Simulation summary

r2SCAN meta-GGA run on BiSbS3 in C2/m (remark: doubtful: it includes the strain energy of another functional's geometry) finished: heat of formation = -0.32 eV atom⁻¹
r2SCAN meta-GGA run on TlCuMnN2 in P-4m2 finished: heat of formation = 0.22 eV atom⁻¹